{"compound": "YVGe(100) surface", "space_group": "P4/nmm", "system": "film thickness 3.9 Å", "method": "SevenNet-l3i5 (machine-learned potential)", "surface energy [J/m²]": 1.5}
{"compound": "CsTbS2", "space_group": "R-3m", "system": "(11-20) surface, 4.1 Å film", "method": "DFT-PBEsol", "surface energy [J/m²]": 0.5}
{"compound": "VW₈(110) surface", "space_group": "I4/mmm", "system": "film thickness 19.9 Å", "method": "DFT-r2SCAN", "surface energy [J/m²]": 3.5}
{"compound": "Cs2TlMnCl6", "space_group": "Fm-3m", "system": "(110) surface, 11.2 Å film", "method": "DFT-HSE06", "remark": "doubtful: it includes the strain energy of another functional's geometry", "surface energy [J/m²]": 0.1}
{"compound": "FeBi2F8", "space_group": "C2/m", "system": "(010) surface, 7.3 Å film", "method": "DFT-r2SCAN", "surface energy [J/m²]": 0.4}
{"compound": "NiCu₃(001) surface", "space_group": "Pmmn", "system": "film thickness 17.2 Å", "method": "DFT (LDA)", "remark": "doubtful: it includes the strain energy of another functional's geometry", "surface energy [J/m²]": 2.0}
{"compound": "Cs₂PdS₂(010) surface", "space_group": "Immm", "system": "film thickness 14.7 Å", "method": "SevenNet-0 (machine-learned potential)", "surface energy [J/m²]": 0.3}
{"compound": "TaNi₄P₂(001) surface", "space_group": "P4₂/mnm", "system": "film thickness 8.7 Å", "method": "DFT-PBEsol", "surface energy [J/m²]": 2.3}
{"compound": "Y3ScC2Se2", "space_group": "P3m1", "system": "(11-20) surface, 5.5 Å film", "method": "DFT-PBEsol", "surface energy [J/m²]": 1.6}
{"compound": "CaPd₄Sn₂(101) surface", "space_group": "I4/mcm", "system": "film thickness 11.6 Å", "method": "DFT (LDA)", "remark": "doubtful: it includes the strain energy of another functional's geometry", "surface energy [J/m²]": 1.4}
{"compound": "AlHfNbO₆(100) surface", "space_group": "P4₂nm", "system": "film thickness 9.3 Å", "method": "DFT-r2SCAN", "surface energy [J/m²]": 1.3}
{"compound": "Pd₂AgSn₄(101̄1) surface", "space_group": "R3̄m", "system": "film thickness 11.2 Å", "method": "r²SCAN+D3(BJ)", "surface energy [J/m²]": 0.9}
{"compound": "ordered FrBr₀.₈I₀.₂(100) surface", "space_group": "Immm", "system": "film thickness 7.9 Å", "method": "DFT-r2SCAN", "surface energy [J/m²]": 0.2}
{"compound": "Rb₂PdH₄(100) surface", "space_group": "P4₂/mnm", "system": "film thickness 5.8 Å", "method": "DFT-r2SCAN", "surface energy [J/m²]": 0.2}
{"compound": "Pt2NiCu3", "space_group": "C2/m", "system": "(100) surface, 15.6 Å film", "method": "SevenNet-l3i5 (machine-learned potential)", "surface energy [J/m²]": 1.9}
{"compound": "Pt4Pd5Zn", "space_group": "Pmmm", "system": "(110) surface, 9.0 Å film", "method": "DFT-HSE06", "remark": "doubtful: it includes the strain energy of another functional's geometry", "surface energy [J/m²]": 1.4}
{"compound": "CaYIr(110) surface", "space_group": "F4̄3m", "system": "film thickness 7.1 Å", "method": "optB86b-vdW", "remark": "doubtful: it includes the strain energy of another functional's geometry", "surface energy [J/m²]": 1.1}
{"compound": "Fe₅As(010) surface", "space_group": "Cmmm", "system": "film thickness 5.9 Å", "method": "r²SCAN+SOC", "remark": "doubtful: it includes the strain energy of another functional's geometry", "surface energy [J/m²]": 2.8}
{"compound": "Ta₂Co₃Sn(101̄0) surface", "space_group": "P6₃/mmc", "system": "film thickness 12.9 Å", "method": "PET-OMat-S (machine-learned potential)", "surface energy [J/m²]": 2.5}
{"compound": "CdHg4SSe4", "space_group": "Imm2", "system": "(010) surface, 4.3 Å film", "method": "DFT-HSE06", "remark": "doubtful: it includes the strain energy of another functional's geometry", "surface energy [J/m²]": 0.1}
{"compound": "nickel monoboride(110) surface", "space_group": "I4₁/amd", "system": "film thickness 6.2 Å", "method": "DFT-PBEsol", "surface energy [J/m²]": 1.8}
{"compound": "ordered Ba₀.₅Ca₁.₅Ge(010) surface", "space_group": "Pmc2₁", "system": "film thickness 9.0 Å", "method": "DFT-r2SCAN", "surface energy [J/m²]": 0.7}
{"compound": "Ru₂Pt₂NiAl₅(110) surface", "space_group": "P4/mmm", "system": "film thickness 4.3 Å", "method": "DFT-HSE06", "remark": "doubtful: it includes the strain energy of another functional's geometry", "surface energy [J/m²]": 2.0}
{"compound": "ordered Cd₀.₇₅Zn₀.₂₅S₀.₂₅Te₀.₇₅(112̄0) surface", "space_group": "R3m", "system": "film thickness 6.6 Å", "method": "optPBE-vdW", "remark": "doubtful: it includes the strain energy of another functional's geometry", "surface energy [J/m²]": 0.3}
{"compound": "Fe₄CoPt₂Ni(110) surface", "space_group": "P4mm", "system": "film thickness 5.7 Å", "method": "DFT-r2SCAN", "surface energy [J/m²]": 2.3}
{"compound": "NbRu2Fe", "space_group": "P4/mmm", "system": "(110) surface, 11.0 Å film", "method": "DFT-PBEsol", "surface energy [J/m²]": 2.5}
{"compound": "Zr2Ni2GeSb", "space_group": "I-42d", "system": "(110) surface, 8.4 Å film", "method": "DFT-HSE06", "remark": "doubtful: it includes the strain energy of another functional's geometry", "surface energy [J/m²]": 1.7}
{"compound": "V₄Pt(101̄1) surface", "space_group": "R3̄m", "system": "film thickness 7.0 Å", "method": "DFT-r2SCAN", "surface energy [J/m²]": 2.9}
{"compound": "RbLaSe₂(112̄0) surface", "space_group": "R3̄m", "system": "film thickness 17.6 Å", "method": "r²SCAN+D3(BJ)", "surface energy [J/m²]": 0.7}
{"compound": "Au₃In₃Sb(0001) surface", "space_group": "R3̄", "system": "film thickness 11.2 Å", "method": "r²SCAN+D3(BJ)-ATM", "remark": "doubtful: it includes the strain energy of another functional's geometry", "surface energy [J/m²]": 0.6}
{"compound": "Rh₂Pt(110) surface", "space_group": "I4/mmm", "system": "film thickness 9.5 Å", "method": "r²SCAN+SOC", "surface energy [J/m²]": 2.5}
{"compound": "SrCuAsF(100) surface", "space_group": "P4/nmm", "system": "film thickness 10.2 Å", "method": "PET-MAD-S 1.6 (machine-learned potential)", "surface energy [J/m²]": 0.8}